C6Cl8O4 in P-1, at 3 gigapascals by SevenNet-l3i5+D3(BJ) (machine-learned potential) → average volume per atom 15.7 Å³ per atom
Ca3Ta2O3S4 in P63 by OFR2 → average volume per atom 18.2 Å³ per atom
CCl3F3Si in C2/m, at 1 gigapascals by r2SCAN+D4 → electron effective mass 2.03 m₀
Ge2N2O in Cmc21, uniaxial strain ∥ [100]: +0.75% by HSE06+BSE → refractive index at λ = 589 nm from the Bethe–Salpeter equation 2.086; vs experiment: Ge2N2O (phase not stated): refractive index 1.8 (film, GeO2 layer nitrided by long ammonia anneal)
carbon (C) in Cmcm by GFN1-xTB (tight binding) → calculated bandgap energy 6.08 eV; vs experiment: C (diamond, Fd-3m): band gap 5.33 eV (indirect)
krypton (Kr) in P63/mmc, at 2 gigapascals by r2SCAN+D3(BJ) → calculated bandgap energy 8.28 eV; vs experiment: Kr (solid, Fm-3m) at ambient pressure: band gap 11.62 eV (4.2 K, exciton absorption series limit)
Fe3Rh2 in P4/mmm by PBEsol → net magnetization 2.18 Bohr magnetons per atom; vs experiment: Fe0.6Rh0.4 (alloy): saturation moment per atom 2.26 μB (0 K)
MgAlInSiO6 in R3 by PBEsol → orientationally averaged effective hole mass (harmonic average) 2.014 m₀
C2H6Hg in P21/c, at 1 GPa by HLE17 → electron effective mass 0.84 m₀
ZnPb4S2Se3 in I-4m2, at the lattice parameters of ZnHg4S2Se3 by r2SCAN → ⟨dNN⟩ 2.559 angstrom, average of the 4 shortest interatomic distances from the Pb site 2.709 angstrom
RbKC2O2 in Cmcm, uniaxial strain ∥ [010]: +3% by DD-r2SCANH → calculated Eg^dir 5.107 eV
Zr3Ni4Ge4 (zirconium nickel germanide) in Immm by r2SCAN → ΔEf -0.77 eV per atom